{"compound": "Ca3RhC4", "space_group": "Immm", "method": "r²SCAN", "difference in %R between polarizations (λ = 633 nm) [points]": 29, "imaginary part of the interband dielectric function averaged over 800–2500 nm": 8.4, "mean absorption cross section per unit volume of a small sphere in water at wavelengths from 700 to 1350 nm [μm² per μm³]": 14.87, "mean absorption cross section per unit volume of a small sphere in water at wavelengths from 400 to 700 nm [μm² per μm³]": 15.7}